Calculated properties

DFT-r2SCAN predicts that a free-standing 1.34 nm diameter [110] nanowire of Nb [Im-3m] (36 atoms per repeat, 300 K, current along the wire) (remark: not checked against measurements; magnetic here, unlike the bulk, perhaps spuriously; functionals differ widely on its moments; the k-mesh may miscount a channel) has a Sharvin conductance at a Fermi-level offset of -0.2 eV of 11.4 G₀, a Sharvin conductance at a Fermi-level offset of -0.1 eV of 11.1 G₀, a Sharvin conductance at a Fermi-level offset of +0.1 eV of 10.6 G₀ and a Sharvin conductance at a Fermi-level offset of +0.2 eV of 10.7 G₀.
RPBE on rescaled r2SCAN geometries predicts that a free-standing [010] nanowire (d = 0.58 nm) of rhodium silicide [Pnma] (periodic Rh$_{3}$Si$_{3}$ cell of 6 atoms, current parallel to the wire, at 300 K) (remark: not checked against measurements) has a Sharvin conductance at a Fermi-level offset of -0.2 eV of 2.02 G₀, a Sharvin conductance at a Fermi-level offset of -0.1 eV of 2.00 G₀, a Sharvin conductance at a Fermi-level offset of +0.1 eV of 1.52 G₀ and a Sharvin conductance at a Fermi-level offset of +0.2 eV of 1.86 G₀.
DFT-r2SCAN predicts that a free-standing [2$\bar{1}$$\bar{1}$0] nanowire (d = 0.44 nm) of osmium [P6$_{3}$/mmc] (3 atoms/cell, 300 K, I ∥ wire axis) (remark: not checked against measurements; magnetic here, unlike the bulk, perhaps spuriously; another spin state competes) has a Sharvin conductance at a Fermi-level offset of -0.2 eV of 2.04 G₀, a Sharvin conductance at a Fermi-level offset of -0.1 eV of 1.91 G₀, a Sharvin conductance at a Fermi-level offset of +0.1 eV of 2.27 G₀ and a Sharvin conductance at a Fermi-level offset of +0.2 eV of 2.85 G₀.
PBEsol on rescaled r2SCAN geometries gives a free-standing [010] nanowire (d = 1.65 nm) of nickel monosilicide [Pnma] (periodic Ni$_{30}$Si$_{30}$ cell of 60 atoms, current parallel to the wire, at 300 K) (remark: not checked against measurements; partly reconstructed from the ideal cut) a Sharvin conductance at a Fermi-level offset of -0.2 eV of 16.3 G₀, a Sharvin conductance at a Fermi-level offset of -0.1 eV of 16.1 G₀, a Sharvin conductance at a Fermi-level offset of +0.1 eV of 14.6 G₀ and a Sharvin conductance at a Fermi-level offset of +0.2 eV of 12.9 G₀.
RPBE on rescaled r2SCAN geometries predicts that a free-standing [100] nanowire (d = 0.79 nm) of tantalum [Im$\bar{3}$m] (9 atoms/cell, 300 K, I ∥ wire axis) (remark: not checked against measurements; functionals differ widely on its moments; its moments gain little, and may vanish with more k-points) has a conductance in the ballistic limit of 11.8 G₀, a ballistic conductance normalised to cross-sectional area of 1.82 ×10¹⁵ S/m², a conductance per unit cross section relative to bulk in the ballistic limit of 1.04 and a conductivity relative to bulk at the same constant relaxation time of 0.811.
PBEsol on rescaled r2SCAN geometries predicts that a free-standing [111] nanowire (d = 0.79 nm) of titanium nitride [Fm$\bar{3}$m] (periodic Ti$_{19}$N$_{19}$ cell of 38 atoms, current parallel to the wire, at 300 K) (remark: not checked against measurements; the k-mesh may miscount a channel) has a conductance in the ballistic limit of 2.07 G₀, a ballistic conductance normalised to cross-sectional area of 0.331 ×10¹⁵ S/m², a conductance per unit cross section relative to bulk in the ballistic limit of 0.248, a conductivity relative to bulk at the same constant relaxation time of 0.0494 and a majority-spin fraction of the ballistic conductance of 87 %.
DFT-r2SCAN predicts that a free-standing [100] nanowire (d = 0.62 nm) of tungsten [Im$\bar{3}$m] (6 atoms/cell, 300 K, I ∥ wire axis) (remark: not checked against measurements; very sensitive to the Fermi level) has a Sharvin conductance at a Fermi-level offset of -0.2 eV of 9.15 G₀, a Sharvin conductance at a Fermi-level offset of -0.1 eV of 8.02 G₀, a Sharvin conductance at a Fermi-level offset of +0.1 eV of 1.77 G₀ and a Sharvin conductance at a Fermi-level offset of +0.2 eV of 1.95 G₀.
PBEsol on rescaled r2SCAN geometries predicts that a free-standing [0001] nanowire (d = 0.48 nm) of molybdenum phosphide [P$\bar{6}$m2] (periodic Mo$_{2}$P$_{2}$ cell of 4 atoms, current parallel to the wire, at 300 K) (remark: not checked against measurements; partly reconstructed from the ideal cut; gapped, so only thermal carriers conduct and the value is very unsure) has a conductance in the ballistic limit of 0.0041 G₀, a ballistic conductance normalised to cross-sectional area of 0.0018 ×10¹⁵ S/m², a conductance per unit cross section relative to bulk in the ballistic limit of 0.0023 and a conductivity relative to bulk at the same constant relaxation time of 0.0007.
DFT-r2SCAN gives a free-standing [111] nanowire (d = 1.64 nm) of molybdenum [Im$\bar{3}$m] (37 atoms/cell, 300 K, I ∥ wire axis) (remark: not checked against measurements; the k-mesh may miscount a channel) a Sharvin conductance at a Fermi-level offset of -0.2 eV of 33.2 G₀, a Sharvin conductance at a Fermi-level offset of -0.1 eV of 34.9 G₀, a Sharvin conductance at a Fermi-level offset of +0.1 eV of 35.3 G₀ and a Sharvin conductance at a Fermi-level offset of +0.2 eV of 40.5 G₀.
PBEsol + non-self-consistent spin-orbit coupling on rescaled r2SCAN geometries predicts that a free-standing [111] nanowire (d = 0.81 nm) of IrAl [Pm$\bar{3}$m] (periodic Al$_{10}$Ir$_{10}$ cell of 20 atoms, current parallel to the wire, at 300 K) (remark: not checked against measurements) has a conductance in the ballistic limit of 2.86 G₀, a ballistic conductance normalised to cross-sectional area of 0.430 ×10¹⁵ S/m², a conductance per unit cross section relative to bulk in the ballistic limit of 1.38 and a conductivity relative to bulk at the same constant relaxation time of 0.414.
DFT-r2SCAN gives a free-standing [100] nanowire (d = 0.48 nm) of rhodium aluminide [Pm$\bar{3}$m] (periodic Al$_{2}$Rh$_{2}$ cell of 4 atoms, current parallel to the wire, at 300 K) (remark: not checked against measurements; magnetic here, unlike the bulk, perhaps spuriously) a Sharvin conductance at a Fermi-level offset of -0.2 eV of 1.99 G₀, a Sharvin conductance at a Fermi-level offset of -0.1 eV of 2.00 G₀, a Sharvin conductance at a Fermi-level offset of +0.1 eV of 2.00 G₀ and a Sharvin conductance at a Fermi-level offset of +0.2 eV of 1.99 G₀.
r2SCAN on rescaled PBEsol geometries gives a free-standing [110] nanowire (d = 0.46 nm) of platinum [Fm$\bar{3}$m] (3 atoms/cell, 300 K, I ∥ wire axis) (remark: not checked against measurements; functionals differ widely on its moments; its moments gain little, and may vanish with more k-points; another spin state competes) a conductance in the ballistic limit of 4.16 G₀, a ballistic conductance normalised to cross-sectional area of 1.96 ×10¹⁵ S/m², a conductance per unit cross section relative to bulk in the ballistic limit of 0.962, a conductivity relative to bulk at the same constant relaxation time of 1.06 and a majority-spin fraction of the ballistic conductance of 40 %.
DFT-r2SCAN predicts that a free-standing 1.21 nm diameter [100] nanowire of Rh [Fm-3m] (32 atoms per repeat, 300 K, current along the wire) (remark: not checked against measurements; magnetic here, unlike the bulk, perhaps spuriously; functionals differ widely on its moments) has a conductance in the ballistic limit of 13.3 G₀, a ballistic conductance normalised to cross-sectional area of 0.889 ×10¹⁵ S/m², a conductance per unit cross section relative to bulk in the ballistic limit of 0.374, a conductivity relative to bulk at the same constant relaxation time of 0.144 and a majority-spin fraction of the ballistic conductance of 54 %.
PBEsol on rescaled r2SCAN geometries predicts that a free-standing 2.1 nm diameter [111] nanowire of Al [Fm-3m] (151 atoms per repeat, 300 K, current along the wire) (remark: not checked against measurements; the k-mesh may miscount a channel) has a conductance in the ballistic limit of 33.0 G₀, a ballistic conductance normalised to cross-sectional area of 0.728 ×10¹⁵ S/m², a conductance per unit cross section relative to bulk in the ballistic limit of 0.493 and a conductivity relative to bulk at the same constant relaxation time of 0.272.
r2SCAN on rescaled PBEsol geometries gives a free-standing [10$\bar{1}$0] nanowire (d = 0.43 nm) of cobalt [P6$_{3}$/mmc] (6 atoms/cell, 300 K, I ∥ wire axis) (remark: not checked against measurements; a lower magnetic state may have been missed) a Sharvin conductance at a Fermi-level offset of -0.2 eV of 2.07 G₀, a Sharvin conductance at a Fermi-level offset of -0.1 eV of 2.00 G₀, a Sharvin conductance at a Fermi-level offset of +0.1 eV of 2.33 G₀ and a Sharvin conductance at a Fermi-level offset of +0.2 eV of 2.57 G₀.
PBEsol on rescaled r2SCAN geometries predicts that a free-standing [111] nanowire (d = 0.81 nm) of ruthenium aluminide [Pm$\bar{3}$m] (periodic Al$_{10}$Ru$_{10}$ cell of 20 atoms, current parallel to the wire, at 300 K) (remark: not checked against measurements; functionals differ widely on its moments) has a Sharvin conductance at a Fermi-level offset of -0.2 eV of 3.29 G₀, a Sharvin conductance at a Fermi-level offset of -0.1 eV of 2.33 G₀, a Sharvin conductance at a Fermi-level offset of +0.1 eV of 4.19 G₀ and a Sharvin conductance at a Fermi-level offset of +0.2 eV of 2.66 G₀.
DFT-r2SCAN gives a free-standing [2$\bar{1}$$\bar{1}$0] nanowire (d = 1.51 nm) of ruthenium [P6$_{3}$/mmc] (36 atoms/cell, 300 K, I ∥ wire axis) (remark: not checked against measurements; magnetic here, unlike the bulk, perhaps spuriously; functionals differ widely on its moments; its moments gain little, and may vanish with more k-points; the k-mesh may miscount a channel) a conductance in the ballistic limit of 30.3 G₀, a ballistic conductance normalised to cross-sectional area of 1.30 ×10¹⁵ S/m², a conductance per unit cross section relative to bulk in the ballistic limit of 0.894, a conductivity relative to bulk at the same constant relaxation time of 0.608 and a majority-spin fraction of the ballistic conductance of 50 %.
DFT-r2SCAN predicts that a free-standing 1.31 nm diameter [100] nanowire of Ag [Fm-3m] (32 atoms per repeat, 300 K, current along the wire) (remark: not checked against measurements) has a conductance in the ballistic limit of 13.7 G₀, a ballistic conductance normalised to cross-sectional area of 0.786 ×10¹⁵ S/m², a conductance per unit cross section relative to bulk in the ballistic limit of 0.918 and a conductivity relative to bulk at the same constant relaxation time of 0.665.
RPBE on rescaled r2SCAN geometries predicts that a free-standing [001] nanowire (d = 0.76 nm) of platinum silicide [Pnma] (periodic Pt$_{9}$Si$_{9}$ cell of 18 atoms, current parallel to the wire, at 300 K) (remark: not checked against measurements; partly reconstructed from the ideal cut) has a Sharvin conductance at a Fermi-level offset of -0.2 eV of 1.82 G₀, a Sharvin conductance at a Fermi-level offset of -0.1 eV of 1.88 G₀, a Sharvin conductance at a Fermi-level offset of +0.1 eV of 2.77 G₀ and a Sharvin conductance at a Fermi-level offset of +0.2 eV of 1.91 G₀.
PBEsol on rescaled r2SCAN geometries gives a free-standing [100] nanowire (d = 0.55 nm) of PtAl [P2$_{1}$3] (periodic Al$_{4}$Pt$_{4}$ cell of 8 atoms, current parallel to the wire, at 300 K) (remark: not checked against measurements; partly reconstructed from the ideal cut) a Sharvin conductance at a Fermi-level offset of -0.2 eV of 4.88 G₀, a Sharvin conductance at a Fermi-level offset of -0.1 eV of 4.99 G₀, a Sharvin conductance at a Fermi-level offset of +0.1 eV of 4.57 G₀ and a Sharvin conductance at a Fermi-level offset of +0.2 eV of 4.39 G₀.
PBEsol on rescaled r2SCAN geometries predicts that a free-standing [10$\bar{1}$0] nanowire (d = 0.57 nm) of tantalum nitride [P$\bar{6}$m2] (periodic Ta$_{6}$N$_{6}$ cell of 12 atoms, current parallel to the wire, at 300 K) (remark: not checked against measurements; run without spin, though it may be magnetic) has a Sharvin conductance at a Fermi-level offset of -0.2 eV of 1.87 G₀, a Sharvin conductance at a Fermi-level offset of -0.1 eV of 0.543 G₀, a Sharvin conductance at a Fermi-level offset of +0.1 eV of 0.507 G₀ and a Sharvin conductance at a Fermi-level offset of +0.2 eV of 1.96 G₀.
DFT-r2SCAN predicts that a free-standing [001] nanowire (d = 1.72 nm) of copper dialuminide [I4/mcm] (periodic Al$_{52}$Cu$_{26}$ cell of 78 atoms, current parallel to the wire, at 300 K) (remark: not checked against measurements; the k-mesh may miscount a channel) has a Sharvin conductance at a Fermi-level offset of -0.2 eV of 14.4 G₀, a Sharvin conductance at a Fermi-level offset of -0.1 eV of 13.4 G₀, a Sharvin conductance at a Fermi-level offset of +0.1 eV of 12.7 G₀ and a Sharvin conductance at a Fermi-level offset of +0.2 eV of 10.7 G₀.
DFT-r2SCAN predicts that a free-standing 0.45 nm diameter [001] nanowire of Ru2Si [Pnma] (9 atoms per repeat, as Ru6Si3, 300 K, current along the wire) (remark: not checked against measurements; partly reconstructed from the ideal cut; magnetic here, unlike the bulk, perhaps spuriously; a lower magnetic state may have been missed) has a Sharvin conductance at a Fermi-level offset of -0.2 eV of 1.09 G₀, a Sharvin conductance at a Fermi-level offset of -0.1 eV of 0.515 G₀, a Sharvin conductance at a Fermi-level offset of +0.1 eV of 0.546 G₀ and a Sharvin conductance at a Fermi-level offset of +0.2 eV of 1.46 G₀.
DFT-r2SCAN gives a free-standing [111] nanowire (d = 0.42 nm) of cobalt monosilicide [P2$_{1}$3] (periodic Co$_{5}$Si$_{5}$ cell of 10 atoms, current parallel to the wire, at 300 K) (remark: not checked against measurements; partly reconstructed from the ideal cut; a lower magnetic state may have been missed; magnetic here, unlike the bulk, perhaps spuriously) a Sharvin conductance at a Fermi-level offset of -0.2 eV of 1.28 G₀, a Sharvin conductance at a Fermi-level offset of -0.1 eV of 1.03 G₀, a Sharvin conductance at a Fermi-level offset of +0.1 eV of 0.518 G₀ and a Sharvin conductance at a Fermi-level offset of +0.2 eV of 0.750 G₀.